DFT results

Formula; Space group; Functional; Remark; Result; measured
Rh3SbTe2 (021) surface; No. 63; r2SCAN+rVV10; perhaps lowered by a distortion; E_surf 0.80 J/m²; -
Ge3Hf2Sc3; No. 193; r2SCAN; -; magnetic moment 0.00 μB/atom; -
Ge2NaO5Rb; No. 14; derived from HSE06, and from the study of self-trapping (r2SCAN, with the carrier's self-interaction removed), with any spin-orbit correction; -; computed Eg (incl. any SOC shift) − STH level depth 2.57 eV; -
La6WO12; R-3; r2SCAN; -; formation energy per atom -3.52 eV/atom; La6WO12 (phase not stated): formation enthalpy = -6412 kJ/mol